First-principles data

| Formula | Case | Theory | Remark | Energy change on moving the solute from its most stable bulk Cu site to the most stable segregation site (negative if bound) [eV] |
|---|---|---|---|---|
| F at the Σ17 (410)[001] symmetric tilt CSL boundary in fcc Cu | 1.26 solute atoms/nm² | PBEsol | the same calculation in r2SCAN missed its lab check | -1.08 |